Simulation summary

r2SCAN+rVV10 with HSE06 band edges run on tetragonal AlInAs₂(100) [zincblende (110)] contacted by L21 Co₂FeAl(110) (remark: this method failed a lab check: a barrier's change between two metals on one substrate) finished: Schottky barrier height for electrons = 0.50 eV, Schottky barrier height for holes = 0.90 eV
r2SCAN with HSE06 band edges run on TiC/ZnO(0001̄) interface (remark: this method failed its lab check) finished: Schottky barrier height for electrons = -1.02 eV, Schottky barrier height for holes = 3.52 eV
r2SCAN+rVV10 with HSE06 band edges run on monolayer ZrNCl on In(101) (remark: this method failed a lab check: a barrier's change between two contacts, against spectra) finished: Schottky barrier height for electrons = 0.152 eV, Schottky barrier height for holes = 2.73 eV
r2SCAN with HSE06 band edges run on TaB on diamond(110) (remark: this method failed its lab check) finished: Schottky barrier height for electrons = 4.36 eV, Schottky barrier height for holes = 0.94 eV
hybrid DFT (HSE06) run on Cl interstitial at the MoSi₂/Si interface with MoSi₂(110) ∥ Si(001), 1.12×10¹⁴ per cm² (remark: another sort of site lies lower; an idealized interface; the same calculation in r2SCAN failed its lab check) finished: n-type Schottky barrier height = 0.90 eV, hole barrier height = 0.25 eV
r2SCAN with HSE06 band edges run on Ir₂Si/N-terminated diamond(111) interface (remark: this method failed its lab check) finished: Schottky barrier height for electrons = 0.73 eV, Schottky barrier height for holes = 4.57 eV
r2SCAN with HSE06 band edges run on YGa on GaN(000-1) (remark: this method failed its lab check) finished: Schottky barrier height for electrons = 0.33 eV, Schottky barrier height for holes = 2.82 eV
r2SCAN+rVV10 with HSE06 band edges run on cubic Ge(110) contacted by η′-Cu₆Sn₅(100) (remark: this method failed a lab check: a barrier's change between two metals on one substrate) finished: Schottky barrier height for electrons = 0.65 eV, Schottky barrier height for holes = 0.02 eV
r2SCAN+rVV10 with HSE06 band edges run on Nb(110) on GaN(11−20) (wurtzite structure) finished: Schottky barrier height for electrons = 0.83 eV; vs experiment: Nb on GaN: Schottky barrier for electrons 0.63 eV (n-type, ideality factor 1.5)
r2SCAN+rVV10 with HSE06 band edges run on orthorhombic BaTiO₃(100) contacted by tetragonal Co₂B(101) (remark: this method failed a lab check: a barrier's change between two metals on one substrate) finished: Schottky barrier height for electrons = 0.50 eV, Schottky barrier height for holes = 3.01 eV
r2SCAN with hybrid band edges run on Ba₀.₁Be₀.₉O on top of 4H-SiC (remark: a learned potential made the glass; this method failed a lab check: barrier for electrons) finished: conduction band offset of Ba0.1Be0.9O with respect to 4H-SiC = 1.631 eV
r2SCAN+rVV10 with HSE06 band edges run on orthorhombic RuSb₂(010) contacted by cubic NiAl(110) (remark: this method failed a lab check: a barrier's change between two metals on one substrate) finished: Schottky barrier height for electrons = -0.09 eV, Schottky barrier height for holes = 0.61 eV